{"formula": "4H-SiC", "sg": "P63mc", "case": "As on Si's site next to B on C's site, 4H polytype, charge +1, spin 1/2, on the quasi-cubic site of C and the quasi-cubic site of Si, about C1 symmetry, nucleus: C with 4 Si at 1.89 to 1.91 Å, 3.07 Å from the atom with the most spin, mean of 2 alike", "xc": "DD-PBE0 on HSE06 geometries", "remark": "probably depends on the cell's size", "¹³C Fermi contact term a [MHz]": 11.4, "axial component b of the carbon-13 hyperfine tensor (A∥ = a + 2b) [MHz]": 10.5, "Voronoi spin population of the atom [electrons]": 0.095}